{"formula": "SnTaV3O12", "sg": "R3c", "xc": "DFT (r2SCAN)", "electrons per atom (filled shells, V 3d)": 2.9, "band centre from the valence band top (filled shells, V 3d) [eV]": -3.16, "electrons per atom (filled shells, O 2p)": 4.8, "band centre from the valence band top (filled shells, O 2p) [eV]": -2.14}
{"formula": "CaAgZn10", "sg": "Pmmm", "xc": "DFT (r2SCAN)", "electrons per atom (filled shells, Ag 4d)": 9.9, "band centre from the Fermi level (filled shells, Ag 4d) [eV]": -4.78, "electrons per atom (filled shells, Zn 3d)": 10, "band centre from the Fermi level (filled shells, Zn 3d) [eV]": -7.88}
{"formula": "C8H16CdCl4N6O2", "sg": "P-1, #2", "xc": "r2SCAN+rVV10", "electrons per atom (filled shells, Cd 4d)": 10, "band centre from the valence band top (filled shells, Cd 4d) [eV]": -6.43, "electrons per atom (filled shells, C 2p)": 2.4, "band centre from the valence band top (filled shells, C 2p) [eV]": -5.60, "electrons per atom (filled shells, O 2p)": 4.6, "band centre from the valence band top (filled shells, O 2p) [eV]": -3.31}
{"formula": "FeTa3(PO4)6", "sg": "R3", "xc": "r2SCAN+U", "electrons per atom (filled shells, Fe 3d)": 5.5, "band centre from the valence band top (filled shells, Fe 3d) [eV]": -5.36, "electrons per atom (filled shells, Ta 5d)": 2.3, "band centre from the valence band top (filled shells, Ta 5d) [eV]": -4.77, "electrons per atom (filled shells, P 3p)": 1.0, "band centre from the valence band top (filled shells, P 3p) [eV]": -5.24}
{"formula": "LaRh4Ga6", "sg": "P-6m2, #187", "xc": "DFT (r2SCAN)", "electrons per atom (filled shells, La 5d)": 2.0, "band centre from the Fermi level (filled shells, La 5d) [eV]": -2.64, "electrons per atom (filled shells, La 4f)": 0.2, "band centre from the Fermi level (filled shells, La 4f) [eV]": -1.63, "electrons per atom (filled shells, Rh 4d)": 8.4, "band centre from the Fermi level (filled shells, Rh 4d) [eV]": -2.54}
{"formula": "PdAu2Sb4", "sg": "C2/m, #12", "xc": "DFT (r2SCAN)", "electrons per atom (filled shells, Sb 5p)": 3.3, "band centre from the Fermi level (filled shells, Sb 5p) [eV]": -3.39}
{"formula": "LiSr2(CN2)I3", "sg": "Fd-3m, #227", "xc": "DFT (r2SCAN)", "electrons per atom (filled shells, C 2p)": 1.9, "band centre from the valence band top (filled shells, C 2p) [eV]": -4.33, "electrons per atom (filled shells, N 2p)": 4.1, "band centre from the valence band top (filled shells, N 2p) [eV]": -2.58, "electrons per atom (filled shells, I 5p)": 5.7, "band centre from the valence band top (filled shells, I 5p) [eV]": -1.31}
{"formula": "Sc6As3TeSe2", "sg": "C2/m", "xc": "DFT (r2SCAN)", "electrons per atom (filled shells, Sc 3d)": 1.9, "band centre from the Fermi level (filled shells, Sc 3d) [eV]": -3.15, "electrons per atom (filled shells, As 4s)": 1.6, "band centre from the Fermi level (filled shells, As 4s) [eV]": -11.64, "electrons per atom (filled shells, As 4p)": 4.1, "band centre from the Fermi level (filled shells, As 4p) [eV]": -3.52}
{"formula": "AgHg2InS4", "sg": "I-42m, #121", "xc": "r2SCAN+rVV10", "electrons per atom (filled shells, Ag 4d)": 9.8, "band centre from the valence band top (filled shells, Ag 4d) [eV]": -2.93, "electrons per atom (filled shells, Hg 5d)": 10, "band centre from the valence band top (filled shells, Hg 5d) [eV]": -6.63, "electrons per atom (filled shells, In 5s)": 0.9, "band centre from the valence band top (filled shells, In 5s) [eV]": -7.04}
{"formula": "CuNiPtO4", "sg": "Imma, #74", "xc": "r2SCAN+U", "electrons per atom (filled shells, Cu 3d)": 9.3, "band centre from the valence band top (filled shells, Cu 3d) [eV]": -3.93, "electrons per atom (filled shells, Ni 3d)": 8.2, "band centre from the valence band top (filled shells, Ni 3d) [eV]": -3.24, "electrons per atom (filled shells, Pt 5d)": 7.6, "band centre from the valence band top (filled shells, Pt 5d) [eV]": -4.25}
{"formula": "La2NiIr", "sg": "P21/m, #11", "xc": "DFT (r2SCAN)", "electrons per atom (filled shells, Ir 5d)": 8.0, "band centre from the Fermi level (filled shells, Ir 5d) [eV]": -2.58}
{"formula": "rucklidgeite (PbBi2Te4)", "xc": "r2SCAN+rVV10", "electrons per atom (filled shells, Te 5s)": 1.8, "band centre from the valence band top (filled shells, Te 5s) [eV]": -10.80, "electrons per atom (filled shells, Te 5p)": 4.4, "band centre from the valence band top (filled shells, Te 5p) [eV]": -2.28}
{"formula": "Sr2AuZn2", "sg": "C2/m, #12", "xc": "DFT (r2SCAN)", "electrons per atom (filled shells, Au 5d)": 9.8, "band centre from the Fermi level (filled shells, Au 5d) [eV]": -4.79, "electrons per atom (filled shells, Zn 3d)": 10, "band centre from the Fermi level (filled shells, Zn 3d) [eV]": -7.46}
{"formula": "La4ZnAl", "sg": "C2/m, #12", "xc": "DFT (r2SCAN)", "electrons per atom (filled shells, Al 3p)": 1.9, "band centre from the Fermi level (filled shells, Al 3p) [eV]": -1.50}
{"formula": "La5AuGe3", "sg": "P-62m, #189", "xc": "DFT (r2SCAN)", "electrons per atom (filled shells, La 5d)": 2.1, "band centre from the Fermi level (filled shells, La 5d) [eV]": -1.94, "electrons per atom (filled shells, La 4f)": 0.2, "band centre from the Fermi level (filled shells, La 4f) [eV]": -1.44, "electrons per atom (filled shells, Au 5d)": 9.6, "band centre from the Fermi level (filled shells, Au 5d) [eV]": -5.10}
{"formula": "SrFe2Rh3", "sg": "P6/mmm, #191", "xc": "DFT (r2SCAN)", "electrons per atom (filled shells, Fe 3d)": 6.5, "band centre from the Fermi level (filled shells, Fe 3d) [eV]": -3.47, "electrons per atom (filled shells, Rh 4d)": 8.5, "band centre from the Fermi level (filled shells, Rh 4d) [eV]": -2.33}
{"formula": "Zr4Nb2Au3C3", "sg": "C2/c, #15", "xc": "DFT (r2SCAN)", "electrons per atom (filled shells, C 2p)": 3.2, "band centre from the Fermi level (filled shells, C 2p) [eV]": -3.60}
{"formula": "MgZnGa3", "sg": "P21/m, #11", "xc": "DFT (r2SCAN)", "electrons per atom (filled shells, Zn 3d)": 9.9, "band centre from the Fermi level (filled shells, Zn 3d) [eV]": -7.90, "electrons per atom (filled shells, Ga 4s)": 1.3, "band centre from the Fermi level (filled shells, Ga 4s) [eV]": -6.14, "electrons per atom (filled shells, Ga 4p)": 2.4, "band centre from the Fermi level (filled shells, Ga 4p) [eV]": -3.90}
{"formula": "Cr2Am(P2O7)2", "sg": "P-1, #2", "xc": "r2SCAN+U", "electrons per atom (filled shells, Cr 3d)": 4.0, "band centre from the valence band top (filled shells, Cr 3d) [eV]": -5.24, "electrons per atom (filled shells, Am 6d)": 0.7, "band centre from the valence band top (filled shells, Am 6d) [eV]": -7.03, "electrons per atom (filled shells, Am 5f)": 6.9, "band centre from the valence band top (filled shells, Am 5f) [eV]": -0.20}
{"formula": "Hf3CoCu2Al3", "sg": "P-62m, #189", "xc": "DFT (r2SCAN)", "electrons per atom (filled shells, Hf 5d)": 3.1, "band centre from the Fermi level (filled shells, Hf 5d) [eV]": -2.08, "electrons per atom (filled shells, Co 3d)": 8.0, "band centre from the Fermi level (filled shells, Co 3d) [eV]": -1.65, "electrons per atom (filled shells, Cu 3d)": 9.6, "band centre from the Fermi level (filled shells, Cu 3d) [eV]": -3.66}
{"formula": "Ca6ZnIn3", "sg": "P21/m", "xc": "DFT (r2SCAN)", "electrons per atom (filled shells, Zn 3d)": 10, "band centre from the Fermi level (filled shells, Zn 3d) [eV]": -7.19, "electrons per atom (filled shells, In 5s)": 1.6, "band centre from the Fermi level (filled shells, In 5s) [eV]": -5.29, "electrons per atom (filled shells, In 5p)": 3.2, "band centre from the Fermi level (filled shells, In 5p) [eV]": -1.47}
{"formula": "TiTaNb2Mo", "sg": "P21/m", "xc": "DFT (r2SCAN)", "electrons per atom (filled shells, Ti 3d)": 2.8, "band centre from the Fermi level (filled shells, Ti 3d) [eV]": -1.36, "electrons per atom (filled shells, Ta 5d)": 3.9, "band centre from the Fermi level (filled shells, Ta 5d) [eV]": -1.90, "electrons per atom (filled shells, Nb 4d)": 4.3, "band centre from the Fermi level (filled shells, Nb 4d) [eV]": -1.83}
{"formula": "C13H14N2O", "sg": "P-1, #2", "xc": "r2SCAN+rVV10", "electrons per atom (filled shells, C 2p)": 2.8, "band centre from the valence band top (filled shells, C 2p) [eV]": -5.17, "electrons per atom (filled shells, H 1s)": 0.7, "band centre from the valence band top (filled shells, H 1s) [eV]": -5.56, "electrons per atom (filled shells, O 2p)": 4.6, "band centre from the valence band top (filled shells, O 2p) [eV]": -3.67}
{"formula": "L12-ordered Pt3Cu", "xc": "DFT (r2SCAN)", "electrons per atom (filled shells, Pt 5d)": 9.0, "band centre from the Fermi level (filled shells, Pt 5d) [eV]": -3.45, "electrons per atom (filled shells, Cu 3d)": 9.7, "band centre from the Fermi level (filled shells, Cu 3d) [eV]": -2.34}